DFT results

When substitutional Zn on the Ga site (Zn(Ga)) in TiPt₂Ga in Pmmn (1 in 8) is calculated with PBEsol, the density of states within about 0.4 eV of the Fermi energy is 0.565 states/eV per atom.
We ran r2SCAN+SOC on a neutral Ir monovacancy (V(Ir)) in LaIr₄B₄ in P4₂/n (36-atom cell) and found that its density of states within about 0.4 eV of the Fermi energy is 0.324 states/eV per atom.
We ran HSE12 on a neutral Pt-on-P antisite (4-fold site) in Ca2MgPt7P3 in I-4m2 (26-atom cell) and found that its density of states within about 0.4 eV of the Fermi energy is 0.229 states/eV per atom.
When LaPdAgSn₂ in P4/nmm is calculated with MGGAC, the density of states within about 0.4 eV of the Fermi energy is 0.400 states/eV per atom.
We ran r2SCAN on substitutional Ga on the Ge site (Ga(Ge)) in CaYAuGe in F4̄3m (1 in 8) and found that its density of states within about 0.4 eV of the Fermi energy is 0.285 states/eV per atom.
When a neutral Si monovacancy (V(Si)) in SrAuSi in P3m1 (54-atom cell) is calculated with PBEsol, the density of states within about 0.4 eV of the Fermi energy is 0.537 states/eV per atom.
When substitutional O on the N site (O(N)) (site 4 of 4) in Hf₅TiN₆ in P2/m (1 in 12) is calculated with BEEF-vdW, the density of states within about 0.4 eV of the Fermi energy is 0.349 states/eV per atom.
When substitutional Fe on the Ni site (Fe(Ni)) in CoNiCuAl₃ in P4mm (1 in 4) is calculated with HSE06, the density of states within about 0.4 eV of the Fermi energy is 0.248 states/eV per atom, the near-EF spin polarization is -19.86 %, the cell spin magnetic moment is 6.064 Bohr magnetons and the maximum atom-resolved spin moment is 1.813 Bohr magnetons.
When a neutral native Au interstitial (Auᵢ) in Pd₆AuSn₁₂ in R3̄ (38-atom cell) is calculated with r2SCAN (remark: doubtful), the density of states within about 0.4 eV of the Fermi energy is 0.422 states/eV per atom.
When PtNiCu₂ in P4mm is calculated with r2SCAN-L, the density of states within about 0.4 eV of the Fermi energy is 0.940 states/eV per atom.
When substitutional Al on the Pt site (Al(Pt)) (site 5 of 5) in TaPt₁₄Cu in P4/mmm (3.57% Al) is calculated with r2SCAN, the density of states within about 0.4 eV of the Fermi energy is 0.878 states/eV per atom.
When a neutral Cu-on-Ag antisite (next to 6 Ag and 6 Cu) in Ag5Cu4 in P31m (27-atom cell) is calculated with HSE06 (remark: doubtful), the density of states within about 0.4 eV of the Fermi energy is 0.256 states/eV per atom.
We ran HSE06 on Sc₄Cu₄Al₄InSn₃ in Immm and found that its density of states within about 0.4 eV of the Fermi energy is 0.294 states/eV per atom and its energy relative to the composition-weighted average of ScCuAlSn and ScCuAlIn in their Pmmm forms is -7.128 meV/atom.
We ran r2SCAN on Pd substituting for Pt in Zr3Pt2AuAl3 in P31m (1 in 6) and found that its density of states within about 0.4 eV of the Fermi energy is 0.487 states/eV per atom.
When a neutral As-on-S antisite (As(S)) in Cu₃AsS₄ in P4̄3m (32-atom cell) is calculated with r2SCAN+SOC, the density of states within about 0.4 eV of the Fermi energy is 0.388 states/eV per atom.
When Si substituting for Cu in T′-La2CuO4 in I4/mmm (1 in 5) is calculated with PBEsol, the density of states within about 0.4 eV of the Fermi energy is 0.193 states/eV per atom.
We ran r2SCAN on a neutral Hf-on-Co antisite (Hf(Co)) (site 2 of 3) in Hf₃FeCo₂ in P3̄m1 (36-atom cell) and found that its density of states within about 0.4 eV of the Fermi energy is 0.530 states/eV per atom, its near-EF spin polarization is 39.53 %, its cell spin magnetic moment is 13.8 Bohr magnetons and its maximum atom-resolved spin moment is 1.322 Bohr magnetons.
We ran PBEsol on substitutional In on the Cd site (In(Cd)) in ThCd₂ in P6/mmm (16.7% In) and found that its density of states within about 0.4 eV of the Fermi energy is 0.738 states/eV per atom.
We ran r2SCAN on substitutional Ga on the Zn site (Ga(Zn)) (10-fold site) in LuZn₁₂ in C2/m (1 in 24) and found that its density of states within about 0.4 eV of the Fermi energy is 0.197 states/eV per atom.
We ran r2SCAN+SOC on Ga substituting for Ge in Mg4Ir2GeSi in P-6m2 (1 in 4) and found that its density of states within about 0.4 eV of the Fermi energy is 0.303 states/eV per atom.
We ran MS1 on a neutral Al vacancy in CaGa3Al in I4mm (25-atom cell) and found that its density of states within about 0.4 eV of the Fermi energy is 0.318 states/eV per atom.
When Sb substituting for Al (site 1 of 2) in D022 TaAl3 in I4/mmm (1 in 27) is calculated with HSEsol, the density of states within about 0.4 eV of the Fermi energy is 0.193 states/eV per atom.
When substitutional Zr on the Yb site (Zr(Yb)) (site 1 of 3) in Yb₇Au₃ in P6₃mc (1 in 28) is calculated with PBEsol, the density of states within about 0.4 eV of the Fermi energy is 6.037 states/eV per atom.
When TiMo₇ in R3̄m is calculated with SG4, the density of states within about 0.4 eV of the Fermi energy is 0.542 states/eV per atom.
We ran r2SCAN+D3(BJ) on a neutral Pt monovacancy (V(Pt)) (next to 4 Se and 2 Te) in ordered PtSe₁.₅Te₀.₅ in P1 (36-atom cell) and found that its density of states within about 0.4 eV of the Fermi energy is 0.254 states/eV per atom.
When a neutral Ni monovacancy (V(Ni)) in Y₂IrNi in Fm3̄m (32-atom cell) is calculated with r2SCAN+rVV10, the density of states within about 0.4 eV of the Fermi energy is 0.506 states/eV per atom.
We ran rev-vdW-DF2 on Ba₆PtAu₂P in R3 and found that its density of states within about 0.4 eV of the Fermi energy is 0.739 states/eV per atom.
We ran PBEsol on a neutral S monovacancy (V(S)) in LaYPS in R3m (52-atom cell) and found that its density of states within about 0.4 eV of the Fermi energy is 0.361 states/eV per atom.
We ran r2SCAN+D3(BJ)-ATM+SOC on substitutional Sb on the Si site (Sb(Si)) (next to 4 Hf and 4 Si) in HfSi₂ in C2/c (1 in 20) and found that its density of states within about 0.4 eV of the Fermi energy is 0.287 states/eV per atom.
We ran r2SCAN+rVV10 on substitutional Br on the Se site (Br(Se)) (site 1 of 3) in ordered PtS₀.₅Se₁.₅ in P3m1 (3.7% Br) and found that its density of states within about 0.4 eV of the Fermi energy is 0.263 states/eV per atom.
We ran rSCAN on AlB2-type TiB2 in P6/mmm and found that its density of states within about 0.4 eV of the Fermi energy is 0.136 states/eV per atom.
When ε-Mn₄N is calculated with optPBE-vdW, the density of states within about 0.4 eV of the Fermi energy is 1.312 states/eV per atom, the near-EF spin polarization is 16.16 % and the maximum atom-resolved spin moment is 3.596 Bohr magnetons. As measured, it has an ordered moment of 0.9 μB (for Mn, face-centre site).